[DFT-r2SCAN] L12 LaPb3 (space group #221), (100)-oriented surface: specific surface energy = 0.60 J/m²
[r²SCAN+U] NiZr(BO3)2 (space group #148), neutral missing O atom: change in total supercell magnetisation on introducing a vacancy = 0.00 Bohr magnetons
[HSE06+D3] Zn2GaS3I (space group #62): theoretical lowest direct bandgap = 2.92 eV, theoretical band gap including spin-orbit coupling = 2.81 eV, ρ = 4.42 g/cc, ΔE vs. competing phases = 92 meV/atom
[DFT-r2SCAN] Zn2ZrTe4 (space group #166): magnetization M = 0.00 μ_B/atom
[r²SCAN+rVV10] CsRbNi12In14 (space group #164): atomic volume = 20.0 Å³/atom
[DFT (LDA)] BaNiGeO (space group #129), compare: mixture: LDA equilibrium volume = 16.84 Å³/atom, LDA-calculated formation enthalpy ΔHf at 0 K = -1.549 eV per atom, largest atomic magnetic moment in the local density approximation = 0.00 Bohr magnetons
[derived from HSE06, and from the study of self-trapping (r²SCAN, with the carrier's self-interaction removed), with any spin-orbit correction] K2Ge2O5 (space group #14): theoretical energy gap, corrected for any spin-orbit coupling, minus the depth of the self-trapped hole (STH) state measured from the VBM = 2.74 eV
[HSE06, as a correction to r²SCAN+rVV10] BaSe3 (space group #113), (100)-oriented surface: HSE06-calculated ionization energy (IE) = 5.99 eV, electron affinity χ calculated with HSE06 = 4.08 eV